First-principles data

Q: What does r2SCAN on HSE06 geometries give for Ge on Si's site next to Ge on Si's site in alpha-quartz SiO2 [P3221] (charge -1, spin 1/2, about C1 symmetry, nucleus: O with 2 Ge at 1.72 to 1.92 Å, 1.92 Å from the atom with the most spin) (remark: this charge is never the stable one)?
A: The Voronoi atomic spin population ρ is 0.254 electrons.

Task: estimate the PBEsol on HSE06 geometries result for substitutional molybdenum in elemental silicon (charge 0, spin 1, about Td symmetry, nucleus: Si with 4 Si at 2.35 to 2.36 Å, 3.89 Å from the atom with the most spin, mean of 12 alike).
Answer: Voronoi atomic spin population ρ 0.018 electrons

Q: What does DD-PBE0 on HSE06 geometries give for the boron–boron complex (B_Si–B_C) in 4H-carborundum (4H polytype, charge -1, spin 1/2, on the hexagonal site of Si and the quasi-cubic site of C, about Cs symmetry, nucleus: Si with 3 C at 1.89 to 1.91 Å and 1 B at 1.94 Å, 1.94 Å from the atom with the most spin)?
A: The Voronoi atomic spin population ρ is 0.010 electrons.

Q: What does PBEsol on HSE06 geometries give for Mn on Ga's site in InGaZnO4 [P2/m] (Ga and Zn ordered in rows, charge 0, spin 2, about Cs symmetry, nucleus: Mn with 5 O at 1.90 to 1.97 Å, part of the defect and with the most spin)?
A: The Voronoi atomic spin population ρ is 3.597 electrons.